Simulation summary

formula	space group	case	theory	remark	result
PbFe2TiO6	R3	neutral Fe vacancy (V_{Fe}) (site 1 of 2), 40-atom host supercell, chemical potentials taken from the elemental phases	GGA-PBE	doubtful: it includes the strain energy of another functional's geometry	formation energy 3.35 eV
GeSiN2O	Cc	(010) surface plane, film thickness 11.2 Å	LDA	-	surface energy 2.08 J/m2
Si3GeSn2	Imm2	(100) surface, 6.2 Å film, hydrogen-capped	GGA-PBE	-	ionization potential 4.59 eV
Ga3PAs2	P63mc	(10-10) surface plane, film thickness 10.2 Å	GGA-PBEsol	-	mean distance to the nearest neighbour 2.378 Å; distance between the film's outermost nuclei 8.608 Å; shortest distance between two atoms 2.253 Å
YScN2	P3m1	Zr at the Y position (Zr_{Y}) (site 1 of 3), 1 out of 9	SevenNet-l3i5 (machine-learned potential)	-	substitution energy -0.59 eV
ScAlN2	P3m1	(11-20) surface plane, film thickness 8.3 Å	LDA	-	electron affinity 2.38 eV
Ti2NbTa2C5	Cm	neutral Ti vacancy (site 2 of 2), 30-atom cell	r²SCAN	-	density of states within about 0.4 eV of the Fermi level 0.244 states/eV per atom
Sc2OSSe	P63mc	(11-20) surface plane, film thickness 5.3 Å	GGA-PBEsol	-	ionization potential 5.11 eV